First-principles data

Compound & System & Theory & Remark & Result \\
\hline
the reactant complex of the gas-phase reaction Si(CH3)3(NHSi(CH3)3) + Si(NH2)4 → Si(CH3)3(NH2) + Si(CH3)3(NHSi(NH2)3) & singlet; second reactant: a molecular model of an amino group; surface modeled: silicon nitride & PW6B95-D3(BJ)//ωB97X-D3(BJ) & not checked against measurements & enthalpy relative to the separated reactants at 298 K -26.4 kJ mol⁻¹ \\
cyclo[CH(SiI$_3$)CHCHCHCH] on Ni-terminated δ-Ni$_2$Si(100) (axes b < a < c) & - & detailed balance with unit sticking on optB88-vdW//rev-vdW-DF2 & the same calculation in rev-vdW-DF2 missed its lab check on binding energies & log₁₀ of the desorption rate coefficient in s⁻¹ at 200 °C -7.7; log₁₀ of the desorption rate coefficient in s⁻¹ at 300 °C -2.9; log₁₀ of the desorption rate coefficient in s⁻¹ at 400 °C 0.4 \\
clean (110) surface of RuAl & surface Al atom (bonded to 6 Ru and 3 Al, and to N of the adsorbate; 0.1 Å above the adsorbate-free surface's top heavy atom) beside intact adsorbed NH, surface coverage 1.00 nm⁻² & r2SCAN ΔSCF on r2SCAN+rVV10 geometries & its lab check passed, but had no case like this; its calibration, in a metal, may not carry over & Fermi-referenced Al 2p3/2 XPS binding energy calibrated to a single measured peak 72.04 eV \\
intermediate formed when TaF$_5$ undergoes gas-phase ligand exchange with TiCl$_4$ to yield TaClF$_4$ and TiCl$_3$F & singlet spin state, old bonds retained alongside the new & PW6B95-D3(BJ)//ωB97X-D3(BJ) & not checked against measurements & enthalpy relative to the separated reactants at 298 K -56.2 kJ mol⁻¹ \\
elementary step CH$_2$C(CH$_2$)NC* → CH$_2$CCH$_2$* + CN* on NiSi(111) with mixed Ni/Si termination & - & rev-vdW-DF2 & not checked against measurements & ΔE of reaction with adsorbates at infinite separation -0.20 eV \\
Si_2O≡Si dangling bond near the Si(001)/Al$_2$O$_3$ interface & 0.6 Å into the Si from interface 1, the upper (001) face of Si against Al2O3, total charge +1, reaction: Si-H + H on an anion → bare Si + H2 & HISS & one path at one site in one model; the same calculation in HSE06 missed its lab check & E$_a$,fwd 1.37 eV \\
amorphous InGaZnO$_4$ quenched at 3 K/ps & Zn atom (bonded to 5 O at 1.93 to 2.25 Å), defect-free, melt-quenched sample 5 & HSE06 on r2SCAN geometries & such values missed their lab check; a learned potential made the glass & ⁶⁷Zn C_Q -6.6 MHz \\
gas-phase dissociation SiMe2F⁺ → SiMeF⁺ + CH3 & - & ωB97M-V//ωB97X-D3(BJ) & not checked against measurements & ΔE$_{diss}$(0 K) 4.41 eV \\